DFT results

## rutile-type TiO<sub>2</sub> with 2 substitutional Y on the Ti sublattice and 1 vacancy on the O sublattice per 8-formula-unit cell, (110) film commensurately strained to a IrO<sub>2</sub> substrate, minimum-energy configuration among those examined, P1, ideal rutile axes ordered a ≤ b, single domain, 0 K, all strains held constant
DFT (LDA) results
remark: the same calculation in r2SCAN+rVV10 missed its lab check; the rutile cell is partly reconstructed; functionals disagree on how polar it is; for one orientation of the dopants; the cell is polar, so this may be a frozen ferroelectric's response; undoped rutile TiO2 comes out much too soft
lowest principal static permittivity: 16.6
middle principal static permittivity: 30.7
highest principal static permittivity: 51.6

## rutile TiO<sub>2</sub> with 1 Ti replaced by Zn and 2 O by F in a supercell of 8 formula units, lowest arrangement found, stress-free, space group C2/m, the ideal rutile cell's axes a ≤ b, single domain at 0 K and fixed strain
DFT-PBEsol results
remark: the same calculation in r2SCAN+rVV10 missed its lab check; undoped rutile TiO2 comes out much too soft
lowest principal static permittivity: 48.6
middle principal static permittivity: 130
highest principal static permittivity: 307

## perovskite SrTiO3 with 1 Y for Sr and 1 Al for Ti in 8 formula units, one quasi-random cell, stress-free, space group P1, pseudocubic axes a ≤ b ≤ c, single domain at 0 K and fixed strain
DFT-PBEsol results
remark: the same calculation in r2SCAN+rVV10 missed its lab check; the cell is polar, so this may be a frozen ferroelectric's response; omits the quantum motion that keeps real SrTiO3 non-polar
lowest principal static permittivity: 80.8
middle principal static permittivity: 112
highest principal static permittivity: 186

## TiO<sub>2</sub> in the rutile structure, (111) film at +2% biaxial strain, space group C2, the ideal rutile cell's axes a ≤ b, single domain at 0 K and fixed strain
DFT-PBEsol results
remark: the same calculation in r2SCAN+rVV10 missed its lab check; functionals give different space groups; undoped rutile TiO2 comes out much too soft
lowest principal static permittivity: 132
middle principal static permittivity: 165
highest principal static permittivity: 710

## RP-type layered perovskite Sr<sub>4</sub>Ti<sub>3</sub>O<sub>10</sub>, stress-free, space group Cmce, the ideal Ruddlesden-Popper cell's axes a ≤ b, single domain at 0 K and fixed strain
DFT-PBEsol results
remark: the same calculation in r2SCAN+rVV10 missed its lab check; a very soft mode makes the permittivity uncertain along one axis; functionals disagree over twofold along one direction; the soft mode is very sensitive to the pseudopotentials
lowest principal static permittivity: 39.9
middle principal static permittivity: 650
highest principal static permittivity: 790

## defective CaTiO<sub>3</sub> in the perovskite structure with 2 H_int and 1 calcium vacancy per 8-formula-unit cell, lowest-energy config. found, stress = 0, SG P1, pseudocubic a ≤ b ≤ c, single domain, 0 K, const. strain
r2SCAN+rVV10 with PBEsol's Born charges and ε∞ results
remark: this method missed its lab check; the cell is polar, so this may be a frozen ferroelectric's response; r2SCAN+rVV10 overestimates undoped CaTiO3's permittivity
lowest principal static permittivity: 37.7
middle principal static permittivity: 81.9
highest principal static permittivity: 140

## RP-type layered perovskite Ca<sub>3</sub>Zr<sub>2</sub>O<sub>7</sub>, (001) film at +2% biaxial strain, space group Cmc21, the ideal Ruddlesden-Popper cell's axes a ≤ b, single domain at 0 K and fixed strain
DFT-PBEsol results
remark: not checked against measurements; the cell is polar, so this may be a frozen ferroelectric's response
lowest principal static permittivity: 21.3
middle principal static permittivity: 35.6
highest principal static permittivity: 37.6

## rutile-phase TiO<sub>2</sub> containing 1 Be and 2 Ta in place of Ti atoms per 8 formula units, Cm symmetry, lowest in energy of the configurations tested, zero-stress cell, axes as in ideal rutile (a ≤ b), single domain at constant strain and 0 K
DFT (LDA) results
remark: the same calculation in r2SCAN+rVV10 missed its lab check; the rutile cell is partly reconstructed; the cell is polar, so this may be a frozen ferroelectric's response; undoped rutile TiO2 comes out much too soft
lowest principal static permittivity: 51.6
middle principal static permittivity: 51.7
highest principal static permittivity: 104

## a (111) superlattice of perovskite SrTiO3 and CaTiO3, 2 and 2 cation planes in turn, stress-free, space group P1, pseudocubic axes a ≤ b ≤ c, single domain at 0 K and fixed strain
r2SCAN+rVV10 with PBEsol's Born charges and ε∞ results
remark: this method missed its lab check; a very soft mode makes the permittivity uncertain normal to the layers; functionals disagree over twofold along one direction; functionals disagree on whether it's polar; the cell is polar, so this may be a frozen ferroelectric's response; omits the quantum motion that keeps real SrTiO3 non-polar
lowest principal static permittivity: 660
middle principal static permittivity: 1090
highest principal static permittivity: 2650

## anatase-phase TiO<sub>2</sub> in which germanium replaces 5 of the titanium atoms in 8 formula units, single SQS, zero stress, space group P2, ideal anatase axes with a ≤ b, single domain at 0 K and constant strain
DFT (LDA) results
remark: the same calculation in r2SCAN+rVV10 missed its lab check
lowest principal static permittivity: 12.8
middle principal static permittivity: 17.4
highest principal static permittivity: 18.9

## perovskite-phase BaTiO<sub>3</sub>, (111) film clamped to the lattice of SrRuO3, space group R3m, pseudocubic axes a ≤ b ≤ c, single domain at 0 K and fixed strain
DFT (LDA) results
remark: the same calculation in r2SCAN+rVV10 missed its lab check; functionals disagree over twofold along one direction; the cell is polar, so this may be a frozen ferroelectric's response
lowest principal static permittivity: 144
middle principal static permittivity: 165
highest principal static permittivity: 178

## rutile-phase TiO<sub>2</sub> containing 2 Sc and 2 Ta in place of Ti atoms per 8 formula units, lowest arrangement found, stress-free, space group Imma, the ideal rutile cell's axes a ≤ b, single domain at 0 K and fixed strain
r2SCAN+rVV10 with PBEsol's Born charges and ε∞ results
remark: this method missed its lab check; a very soft mode makes the permittivity uncertain along one axis; functionals disagree on whether it's polar; undoped rutile TiO2 comes out much too soft
lowest principal static permittivity: 33.4
middle principal static permittivity: 69.2
highest principal static permittivity: 1340